Simulation summary

## monoclinic CsZnAs (C2/m, no. 12)
PBEsol results
lowest optical phonon at the zone centre (negative if imaginary): 33.41 cm⁻¹

## tetragonal LaZn$_{3}$Al (I4mm, no. 107)
SevenNet-l3i5 (machine-learned potential) results
lowest optical phonon at the zone centre (negative if imaginary): 48.71 cm⁻¹

## cubic V$_{4}$AlSe$_{8}$ (F$\bar{4}$3m, no. 216)
PET-OMat-S (machine-learned potential) results
lowest optical phonon at the zone centre (negative if imaginary): 89.98 cm⁻¹

## rhombohedral InGa$_{3}$N$_{2}$Sb$_{2}$ (R3m, no. 160)
PET-MAD-S 1.6 (machine-learned potential) results
lowest optical phonon at the zone centre (negative if imaginary): 31.94 cm⁻¹

## tetragonal Mn$_{2}$FePdNi$_{2}$ (P4mm, no. 99)
PBEsol results
lowest optical phonon at the zone centre (negative if imaginary): 97.51 cm⁻¹

## monoclinic Ta$_{3}$Nb$_{8}$ (C2/m, no. 12)
PET-OMat-S (machine-learned potential) results
lowest optical phonon at the zone centre (negative if imaginary): 88.53 cm⁻¹

## tetragonal SrPd$_{4}$Bi$_{2}$ (P4$_{2}$/mnm, no. 136)
PBEsol results
lowest optical phonon at the zone centre (negative if imaginary): 37.09 cm⁻¹

## monoclinic CdHg$_{2}$S$_{3}$ (Cc, no. 9)
PBEsol results
lowest optical phonon at the zone centre (negative if imaginary): 24.94 cm⁻¹

## HfNiGe2 (P4/nmm)
MACE-MPA-0 (machine-learned potential) results
lowest optical phonon at the zone centre (negative if imaginary): 79.45 cm⁻¹

## tetragonal AgCuAl$_{3}$ (I4mm, no. 107)
PBEsol results
lowest optical phonon at the zone centre (negative if imaginary): 47.80 cm⁻¹

## tetragonal ZrCoCu$_{2}$ (I4/mmm, no. 139)
PET-OMat-S (machine-learned potential) results
lowest optical phonon at the zone centre (negative if imaginary): 147.3 cm⁻¹

## Mg2AgGaSe4 (I-42m)
PBEsol results
lowest optical phonon at the zone centre (negative if imaginary): 42.38 cm⁻¹

## orthorhombic Na$_{4}$TlI$_{5}$ (Immm, no. 71)
PET-MAD-S 1.6+D3(BJ) (machine-learned potential) results
lowest optical phonon at the zone centre (negative if imaginary): 22.54 cm⁻¹

## Ti2AgCu3 (P3m1)
EAM (force field) results
lowest optical phonon at the zone centre (negative if imaginary): 47.99 cm⁻¹

## tetragonal Pt$_{4}$Cu$_{5}$ (I4/mmm, no. 139)
PET-OMat-S (machine-learned potential) results
lowest optical phonon at the zone centre (negative if imaginary): 86.93 cm⁻¹

## rhombohedral Ru$_{2}$Co$_{5}$ (R$\bar{3}$m, no. 166)
PET-OMat-S (machine-learned potential) results
lowest optical phonon at the zone centre (negative if imaginary): 64.01 cm⁻¹

## trigonal MnS$_{2}$O$_{6}$F$_{2}$ (P$\bar{3}$, no. 147)
rVV10 results
lowest optical phonon at the zone centre (negative if imaginary): 85.23 cm⁻¹

## BaSr4Ca8 (C2/m)
r2SCAN results
lowest optical phonon at the zone centre (negative if imaginary): 28.05 cm⁻¹

## hexagonal Sc$_{2}$N (P6$_{3}$mc, no. 186)
PBEsol results
lowest optical phonon at the zone centre (negative if imaginary): 55.12 cm⁻¹

## tetragonal Y$_{2}$ScRh$_{3}$ (P4/mmm, no. 123)
PET-MAD-S 1.6 (machine-learned potential) results
lowest optical phonon at the zone centre (negative if imaginary): 72.37 cm⁻¹

## rhombohedral NiCu$_{2}$Sn$_{4}$ (R$\bar{3}$m, no. 166)
PET-OMat-S (machine-learned potential) results
lowest optical phonon at the zone centre (negative if imaginary): 58.03 cm⁻¹

## monoclinic Pd$_{2}$Ni (C2/m, no. 12)
MEAM (force field) results
lowest optical phonon at the zone centre (negative if imaginary): 68.28 cm⁻¹

## orthorhombic Sc$_{2}$Ru$_{3}$In (Cmmm, no. 65)
PBEsol results
lowest optical phonon at the zone centre (negative if imaginary): 84.92 cm⁻¹

## rhombohedral MgScPd$_{4}$Sn$_{2}$ (R$\bar{3}$m, no. 166)
PBEsol results
lowest optical phonon at the zone centre (negative if imaginary): 57.66 cm⁻¹